ZnAu [No. 123], using the TaAu cell parameters by HSE => density of electronic states g(E) within roughly 0.2 eV on either side of the Fermi level 0.250 states/eV per atom, mean magnitude of the group velocity on the Fermi surface 13.55 10⁵ m/s, polycrystalline shear modulus in the Voigt-Reuss-Hill approximation 13.66 GPa, modulus of elasticity (Hill average) 38.64 GPa, c$_{11}$ 135.2 GPa, c$_{12}$ 49.31 GPa
InB$_4$N$_3$P$_2$ [No. 160] by GGA-PBEsol => reflectance at 589 nm 22.01 %, n(589 nm) 2.732, extinction coefficient κ (λ = 589 nm) 0.291, n(193 nm) 3.147, extinction coefficient κ (λ = 193 nm) 1.986
V$_4$Fe$_5$Ga [No. 123] by PBEsol+DMFT => largest persistent d-electron local moment in the paramagnet 0.753 μB, maximum equal-time d-shell moment 1.872 μB, quasiparticle mass enhancement 1.775
LaY$_2$Co$_2$B$_2$O$_3$ [No. 139], (001) biaxial strain, ε = +0.5% by PET-OMat-S (machine-learned potential) => strain energy 0.536 meV per atom, mean biaxial stress (tension positive) 1.364 GPa
NiTa$_2$Se$_6$ [No. 12] by r²SCAN+rVV10 => ρ 7.553 g cm⁻³, average nearest-neighbor distance 2.447 Å, cell parameter a 12.65 Å, unit-cell edge length b 3.391 Å, unit-cell edge length c 10.41 Å, conventional unit cell angle β 118.3 °
Zn$_2$HgTe$_3$ [No. 1], uniaxially strained by +1.2% along [001] by r²SCANh => computed lowest direct bandgap 1.073 eV
ZrTi$_3$Co$_2$Ge$_2$ [No. 6] by GGA-PBEsol => reflectance at 589 nm 56.83 %, n(589 nm) 3.429, n(193 nm) 1.637, extinction coefficient κ (λ = 193 nm) 2.220
Rb2MgZn2S4 [C2/m] by GGA-PBEsol => Debye temperature from elastic constants 277.1 K